Q: What does r2SCAN-D4//ωB97X-D3(BJ) give for dissociative electron capture by gaseous Ni(CO)₂(N₂) to form the Ni(CO)₂⁻ anion and neutral N₂ (remark: not checked against measurements; the double hybrid and the other functionals disagree)?
A: The thermochemical threshold E_th(0 K) is 0.10 eV.

Q: What does r2SCAN+rVV10 give for a regular Al-Sn bond near the interface of amorphous Al2O3 on SnO(001) (0.7 Å into the SnO from interface 1, total charge 0, reaction: Al-Sn + H2O → Al-OH + H-Sn) (remark: one path at one site in one model; an end point may not be fully relaxed; not checked against measurements)?
A: The reverse reaction barrier is 1.51 eV.

Task: estimate the ωB97M-V//ωB97X-D3(BJ) result for e + BCl₂(OSiH₃) → SiH₃O + BCl₂+ + 2e (dissociative ionization, gas phase) (remark: not checked against measurements).
Answer: thermochemical threshold E_th(0 K) 13.66 eV

Task: estimate the a mean-field microkinetic model on RPBE//rev-vdW-DF2 (worse than guessing on published processes) result for thermal ALD of rhodium films on Rh(211) from Rh(CH₂CHCH₂)(CO)₂, with O₂ as the second reactant (doses: 10 Pa for 2 s then 100 Pa for 10 s, with 5 s purges) (remark: this model missed its lab check; every site acts as a step edge in the model; the precursor already loosens a ligand as it lands; the model has no sink for the precursor's carbon, so any that stays limits growth; no sign that the precursor is stable; saturation is unsure, as dense layers rebuild the surface; the window has gaps; near this end, the outcome rests on a by-product's vapour pressure, which is very unsure; near this end, growth that counts as self-limited may still rise with the dose).
Answer: upper edge of the ALD window within the scanned range of 50 to 400 °C 400 °C

Task: estimate the r2SCAN result for a Ga atom (with a share of the trapped electrons; neighbours O at 1.87, 1.90 and 1.94 Å; nearest metal Ga at 2.39 Å; 4.55 Å from the defect) at interstitial H (charge -1; as a hydroxyl; nearest metals Ga at 2.5 Å, Ga at 2.5 Å, Ga at 2.8 Å, Ga at 3.0 Å and Ga at 3.0 Å) in amorphous Ga2O3 (remark: not checked against measurements; a learned potential made the glass; metals trap two of the electrons, and in HSE06 such forms are almost never as stable as charge +1; includes a lasting rearrangement of the glass; without the cell's charged background, about 0.2 eV higher per unit of positive charge; with the core hole its sign may differ).
Answer: initial-state Ga 1s core-level binding energy shift relative to the Ga average in the defect-free film 0.07 eV and Ga 1s binding energy shift in the initial-state approximation, relative to the same atom without the defect -0.43 eV

Task: estimate the r2SCAN+rVV10 result for the etch step *ReCl2 + *Cl → ReCl3(g) (the Re is an adatom, and takes Cl from the terrace) on Re(0001) with 5.7 Cl/nm² on the terrace (lateral cell area of 1.05 nm²) (remark: not checked against measurements).
Answer: reaction energy with the adsorbed products as the final state 0.64 eV and reaction energy, final state the adsorbed product in its most stable form found 0.58 eV

Q: What does r2SCAN-D4//ωB97X-D3(BJ) give for the gas-phase ion-pair formation e⁻ + BCpCl2 → BCpCl⁺ + Cl⁻ + e⁻ (remark: not checked against measurements)?
A: The thermochemical threshold E_th(0 K) is 6.43 eV.

Q: What does scalar-relativistic ωB97M-V give for an isolated system of one neutral silver atom and one neutral cesium atom (lowest state found, E(AB) − E(A) − E(B)) (remark: not checked against measurements)?
A: The E_int at R = 0.35 Å is 9400.5 eV, the E_int at R = 0.4 Å is 6549.2 eV, the E_int at R = 0.45 Å is 4744.0 eV, the E_int at R = 0.5 Å is 3513.5 eV, the E_int at R = 0.6 Å is 1982.9 eV and the E_int at R = 0.7 Å is 1158.2 eV.

Q: What does r2SCAN give for tetragonal BaMgSi (P4/nmm, #129) (r2SCAN-optimized geometry) (remark: its Fermi surface is small, so slight doping could change this greatly)?
A: The ρ₀λ product along a (constant mean free path approximation) is 125 ×10⁻¹⁶ Ω m², the (ρ₀λ)_c, constant mean free path is 276 ×10⁻¹⁶ Ω m² and the constant-mean-free-path ρλ (harmonic mean over the three principal axes) is 153 ×10⁻¹⁶ Ω m².

Q: What does r2SCAN+rVV10 give for the band of the O-H stretch of hydrogen-bonded OH bonded to two Hf (the higher in wavenumber of 2 such; one mode per cell) at the reacting site after the step O-H* + HfI4 → O-HfI3* + HI on OH-covered monoclinic HfO₂(-111) (2.3 terminal OH nm⁻², 2.3 bridging OH nm⁻²) (lateral cell size 1.3 nm²) (remark: not checked against measurements; the product may have lower forms)?
A: The IR intensity per cell with the field normal to the surface is 12 km/mol.

Task: estimate the BEEF-vdW on rescaled rev-vdW-DF2 geometries result for subsurface H interstitial at the Si-terminated TaSi₂(10-12) surface (H coverage of 1.0 atoms/nm², most favorable site 2.15 to 4.3 Å beneath the surface) (remark: the same calculation in rev-vdW-DF2 missed its lab check on pure metals).
Answer: E_abs(H) vs. ½ H₂(g) (exothermic if < 0) 0.86 eV and energy relative to adsorbed H 1.08 eV

Task: estimate the r2SCAN+rVV10 result for zinc blende Al0.83Sc0.17N with La on 4.17% of the cation sites (stress-free, one quasi-random Al38Sc8La2N48 cell) (remark: not checked against measurements).
Answer: a-axis lattice parameter 4.497 Å